First-principles data

## Nb6Ta3Mo2Ti (Immm, orthorhombic)
rMS-RPBEl results
electronic density of states near the Fermi level (within about 0.4 eV): 1.221 states/eV per atom

## HfCrP (Pnma, orthorhombic), (001) surface plane, 3.7 Å thick film
r2SCAN meta-GGA results
remark: doubtful
net spin moment: 0.41 Bohr magnetons per atom

## WMoC2 (Imm2, orthorhombic)
DFT (PBEsol) results
electronic density of states near the Fermi level (within about 0.2 eV): 0.181 states/eV per atom

## LiCd2GaSe4 (I-4, tetragonal), substitutional sodium on the lithium site, 1/4 substitution
r2SCAN meta-GGA results
lattice parameter along the a axis: 5.932 Å
c: 11.98 Å
avg. dopant–NN distance (4 neighbors): 2.717 Å
change in average atomic volume: 2.019 %

## B2 YbZn (Pm-3m, cubic), substitutional gold on the zinc site, 1/16 substitution
HSE12s results
remark: doubtful
electronic density of states near the Fermi level (within about 0.4 eV): 0.493 states/eV per atom

## TiCrC2 (P63/mmc, hexagonal), neutral carbon vacancy, 32-atom simulation cell
r2SCAN meta-GGA results
mean radial displacement of the defect's first coordination shell (positive outward): 0.017 Å
max. displacement of host atoms: 0.095 Å

## Al2AsSb (R-3m)
DFT-LDA results
remark: doubtful: it includes the strain energy of another functional's geometry
formation enthalpy: -0.13 eV per atom

## Sn4Cd2Te3S3 (Amm2, orthorhombic)
HISS results
remark: doubtful: the cell and its end members may not have kept one structure
ΔE_mix vs. I4/mmm Sn2CdS3 and I4/mmm Sn2CdTe3: 70.58 meV per atom

## La2RhSn4 (Amm2, orthorhombic), (010) surface plane, 11.5 Å thick film
HSE06 hybrid DFT results
remark: doubtful: the cell's symmetry or starting geometry may have kept it from a lower structure
work function Φ: 3.69 eV

## Sc4MoWO12 (Amm2, orthorhombic)
MGGAC results
average electron effective mass: 2.48 m_e

## Zr2Se3Te, neutral tellurium vacancy in a sheet, 36-atom supercell, elemental reference states
r2SCAN meta-GGA results
defect formation energy: 2.19 eV

## Cu2InGaS4 (I-42m, tetragonal), substitutional silver on the copper site, 25% Ag substitution
HSE06 hybrid DFT results
calculated largest E_g near the Fermi energy: 1.459 eV
calculated gap between the highest occupied and lowest unoccupied levels: 1.459 eV